Computed values

crystal, symmetry, system, theory, remark, surface energy σ [J/m^2]
RaPdSi (210) surface, P213, -, PBEsol, -, 0.9
L12 HfAl3 (111) surface, -, -, r²SCAN, -, 1.1
LaY3Hf2Ta2N10 (010) surface, P1, -, r²SCAN, perhaps lowered by a distortion, 1.8
In3AsSe3 (310) surface, Cm, -, r²SCAN+rVV10, -, 0.6
Co7Ni2 (2-1-11) surface, P-31m, -, r²SCAN, -, 2.3
Ag2W5S12 (001) surface, P2, -, r²SCAN+rVV10, -, 0.1
Cs2(SH)(SeH), P42/m, (210)-oriented surface, r²SCAN+rVV10, -, 0.3
C32H34BO4N, P1, (-111) surface, r²SCAN+D4, -, 0.1
SrCa2N2 (121) surface, Ibca, -, r²SCAN+U, may be polar, 1.0
NaTaTe2 (10-13) surface, P63/mmc, -, r²SCAN+rVV10, -, 0.5
Zn2InTi2TaO10 (102) surface, Pbcm, -, r²SCAN, -, 0.8
NaNi2AlO6 (13-4) surface, Cc, no spin, r²SCAN+U+rVV10, may be polar, 1.3
Ti4TaO2 (10-10) surface, P63/mmc, -, r²SCAN, -, 2.1
Nd(OH)3, P63/m, (11-20) surface, r²SCAN, -, 0.5
BaCuSeF (100) surface, P4/nmm, -, r²SCAN, -, 0.5
CaY2Te4 (0001) surface, R-3m, -, r²SCAN+rVV10, -, 0.1